HSE run on wadsleyite (Mg2SiO4) (Imma, orthorhombic), Pt substituting for Si, 1/8 substitution finished: theoretical largest energy gap near the Fermi level = 2.335 eV, theoretical E_LUMO − E_HOMO = 2.204 eV, total spin moment ms of the cell = 2 Bohr magnetons, largest atomic spin magnetic moment = 0.855 Bohr magnetons; vs measured: undoped Mg2SiO4 (forsterite, Pnma): band gap 8.8 eV
HSE run on Mg2Ru2Sn (P4/mbm), (100) surface, 13.2 Å film finished: D(E) averaged from about 0.2 eV below to about 0.2 eV above EF = 0.518 states/eV per atom
r2SCAN+SOC run on orthorhombic W2MoGe3Si3 (Fmm2, orthorhombic), Zn substituting for Si (next to 1 Ge, 4 Mo, 4 Si and 1 W), 1/12 substitution finished: D(E) averaged from about 0.4 eV below to about 0.4 eV above EF = 0.229 states/eV per atom
HSEsol run on monoclinic Na3BS3 (C2/c, monoclinic), neutral Na monovacancy (site 1 of 2), supercell of 28 atoms finished: theoretical largest energy gap near the Fermi level = 2.954 eV, theoretical E_LUMO − E_HOMO = 0.000 eV, total spin moment ms of the cell = 1 Bohr magnetons, largest atomic spin magnetic moment = 0.090 Bohr magnetons
HSE12 run on Ru4CoAl5 (P4/mmm), (110) surface, 8.3 Å film (remark: doubtful: it includes the strain energy of another functional's geometry) finished: surface energy γ = 2.6 J m⁻²
r²SCAN run on hexagonal Mg4IrRhSn2 (P-6m2, hexagonal), neutral Sn monovacancy (next to 3 Rh), 32-site supercell, all Δμ = 0 relative to the elemental phases finished: energy of formation = 3.0 eV
r²SCAN run on (11-20) trigonal CrWCN surface (P3m1, trigonal), 4.2 Å thick film finished: net magnetic moment μ = 0.3 μ_B/atom
rVV10 run on orthorhombic Ru2Cl5I (Amm2, orthorhombic), neutral Ru monovacancy, 32-site supercell, all Δμ = 0 relative to the elemental phases finished: energy of formation = 1.3 eV
BLYP run on orthorhombic Hf2ZrZnP (Cmc21, orthorhombic) (remark: doubtful: it includes the strain energy of another functional's geometry) finished: mixing enthalpy with respect to Cmcm Zr3ZnP and Cmcm Hf3ZnP = 1.925 meV atom⁻¹
r2SCAN+SOC run on tetragonal Ge3Si (I-42d, tetragonal), neutral interstitial Si, 64-atom supercell, Ge-rich conditions (remark: doubtful: it includes the strain energy of another functional's geometry) finished: energy of formation = 4.5 eV
rVV10 run on trigonal Hf2ZrTiS8 (P3m1, trigonal), neutral S monovacancy (site 6 of 8), supercell of 36 atoms (remark: doubtful) finished: theoretical largest energy gap near the Fermi level = 0.625 eV
HSE run on UN2 (Fm-3m), (111) surface, 9.0 Å film finished: theoretical Eg = 1.7 eV
HSE06+D3(BJ) run on monoclinic Hf2TiSSe5 (Cm, monoclinic), P substituting for Se (site 5 of 5), 1/15 substitution (remark: doubtful: it includes the strain energy of another functional's geometry) finished: ΔE_sub = 2.1 eV
DFT-LDA run on tetragonal PtNiSi (P4/nmm, tetragonal), In substituting for Si, 1/8 substitution (remark: doubtful: it includes the strain energy of another functional's geometry) finished: ΔE_sub = 1.9 eV
PET-OMat-S (machine-learned potential) run on tetragonal Y2CrPt3Si4 (P-4m2, tetragonal), neutral antisite Pt on the Si sublattice (site 1 of 3), 30-site supercell, all Δμ = 0 relative to the elemental phases finished: energy of formation = 1.0 eV
GGA-PBEsol run on tetragonal Sr4CaCdPNBi2 (P4mm, tetragonal) finished: ΔHf = -0.8 eV/atom
GGA-PBEsol run on (100) orthorhombic KNa2P surface (Pmmn, orthorhombic), 19.6 Å thick film finished: EA = 3.1 eV
SCAN+rVV10 run on NiBi2F8, sheet finished: IP = 8.1 eV
HSE run on (110) tetragonal Ti3Rh2Pd surface (P4/mmm, tetragonal), 6.1 Å thick film (remark: doubtful: it includes the strain energy of another functional's geometry) finished: surface energy γ = 1.8 J m⁻²
MS-PBEl run on (110) tetragonal VB surface (I41/amd, tetragonal), 6.3 Å thick film finished: D(E) averaged from about 0.2 eV below to about 0.2 eV above EF = 0.476 states/eV per atom
r²SCAN run on (001) orthorhombic WIrCo2 surface (Cmcm, orthorhombic), 8.3 Å thick film finished: WF = 5.1 eV
r²SCAN run on (100) orthorhombic BaH2TeO2F4 surface (Pmn21, orthorhombic), 12.3 Å thick film finished: EA = 1.8 eV
DFT-LDA run on (010) orthorhombic Nb5Al surface (Cmmm, orthorhombic), 6.8 Å thick film finished: D(E) averaged from about 0.2 eV below to about 0.2 eV above EF = 1.530 states/eV per atom
r²SCAN run on (100) orthorhombic LaPdGa2Si surface (Imm2, orthorhombic), 6.3 Å thick film finished: D(E) averaged from about 0.2 eV below to about 0.2 eV above EF = 0.624 states/eV per atom